Computed values

Calculations on high quartz (O₂Si) (uniaxially strained by +2.4% along [11̄00], zero transverse strain) with PBE yield a strain-induced change in total energy of 4.655 meV/atom and a uniaxial tensile stress (negative in compression) of 4.746 GPa.

Calculations on AsNbSi (P4/nmm) with AM05 (remark: without LO-TO splitting) yield a highest Γ-point phonon frequency of 435 cm^-1.